Computed values

r²SCAN predicts that the (111) surface of orthorhombic VSi<sub>2</sub> [Ccce] has an E<sub>surf</sub> of 2.2 J/m².
r²SCAN predicts that the (111) surface of cubic InN has an E<sub>surf</sub> of 2.2 J/m².
r²SCAN gives the (0001) surface of trigonal TeO<sub>2</sub> [P-3m1] an E<sub>surf</sub> of 0.0 J/m².
r²SCAN predicts that the (001) surface of tetragonal WTc<sub>4</sub>Si<sub>3</sub> [I4/mcm] has an E<sub>surf</sub> of 2.3 J/m².
r²SCAN predicts that the (201) surface of monoclinic Te<sub>8</sub>Se [C2] has an E<sub>surf</sub> of 0.1 J/m².
r²SCAN predicts that the (01-18) surface of rhombohedral NbMo<sub>2</sub>C<sub>2</sub> [R-3m] has an E<sub>surf</sub> of 2.0 J/m².
r²SCAN predicts that the (107) surface of In16O17 [I-4m2] (remark: may be polar) has an E<sub>surf</sub> of 0.7 J/m².
r²SCAN gives the (210) surface of tetragonal Zn<sub>11</sub>Pb [I4<sub>1</sub>/amd] an E<sub>surf</sub> of 0.7 J/m².
r²SCAN gives the (001) surface of ZnMn4N5 [I4/m] an E<sub>surf</sub> of 1.0 J/m².
r2SCAN+rVV10 gives the (10-12) surface of NiAs-type MgTe [P63/mmc] an E<sub>surf</sub> of 0.6 J/m².
r2SCAN+rVV10 predicts that the (001) surface of orthorhombic CaNiCo<sub>2</sub>O<sub>6</sub> [Pnma] has an E<sub>surf</sub> of 1.4 J/m².
r²SCAN predicts that the (10-1) surface of monoclinic Co<sub>2</sub>TiO<sub>6</sub> [P2<sub>1</sub>/c] has an E<sub>surf</sub> of 1.2 J/m².
r²SCAN gives the (100) surface of monoclinic HfSnS<sub>3</sub> [P2<sub>1</sub>/c] an E<sub>surf</sub> of 0.2 J/m².
r2SCAN+U predicts that the (1-10) surface of triclinic Cu<sub>3</sub>Ta<sub>7</sub>O<sub>19</sub> [P-1] has an E<sub>surf</sub> of 1.1 J/m².
r²SCAN gives the (0001) surface of hexagonal Cs<sub>5</sub>SiAs<sub>3</sub> [P-62m] an E<sub>surf</sub> of 0.1 J/m².
r2SCAN+rVV10 gives the (10-2) surface of monoclinic Sn<sub>2</sub>SiS<sub>4</sub> [P2<sub>1</sub>] (remark: perhaps lowered by a distortion) an E<sub>surf</sub> of 0.3 J/m².
r²SCAN gives the (110) surface of tetragonal Na<sub>7</sub>Ca<sub>2</sub>Pd [P4/nmm] an E<sub>surf</sub> of 0.3 J/m².
r2SCAN+rVV10 predicts that the (001) surface of LiIn2GaAs2Se2 [P-4m2] has an E<sub>surf</sub> of 0.5 J/m².
r2SCAN+rVV10 predicts that the (110) surface of orthorhombic Cd<sub>2</sub>InAsS<sub>2</sub> [Cmc2<sub>1</sub>] has an E<sub>surf</sub> of 0.5 J/m².
r2SCAN+rVV10 predicts that the (01-18) surface of MgInSbTe [R3m] has an E<sub>surf</sub> of 0.5 J/m².
r²SCAN gives the (010) surface of orthorhombic Ti<sub>3</sub>InN [Cmcm] an E<sub>surf</sub> of 1.9 J/m².
r²SCAN gives the (110) surface of GdBiCr2O6 [Pmn21] an E<sub>surf</sub> of 1.4 J/m².
r²SCAN predicts that the (100) surface of B1 ThSe has an E<sub>surf</sub> of 0.8 J/m².
r²SCAN predicts that the (111) surface of orthorhombic Co<sub>5</sub>Pt [Cmmm] has an E<sub>surf</sub> of 2.4 J/m².
PBEsol predicts that the (100) surface of tetragonal Zr<sub>2</sub>Ir<sub>2</sub>GeTe [P-4m2] has an E<sub>surf</sub> of 1.8 J/m².
r²SCAN predicts that the (210) surface of antiperovskite Ca3BiN [Pm-3m] has an E<sub>surf</sub> of 1.1 J/m².
r²SCAN predicts that the (0001) surface of NaNi6O12 [P-31m] has an E<sub>surf</sub> of 0.0 J/m².
r²SCAN predicts that the (212) surface of tetragonal TiNiPd<sub>2</sub> [P4/mmm] (non-spin-polarized) has an E<sub>surf</sub> of 2.1 J/m².
r2SCAN+rVV10 gives the (101) surface of tetragonal Be<sub>2</sub>SiTe<sub>4</sub> [I-4] (remark: may be polar) an E<sub>surf</sub> of 0.7 J/m².
r²SCAN gives the (10-16) surface of Ti4SiN3 [P-3m1] an E<sub>surf</sub> of 1.6 J/m².
r²SCAN gives the (103) surface of CaFe2As2 [I4/mmm] an E<sub>surf</sub> of 0.7 J/m².
r²SCAN predicts that the (10-11) surface of hexagonal LuPtSn [P-62m] has an E<sub>surf</sub> of 1.3 J/m².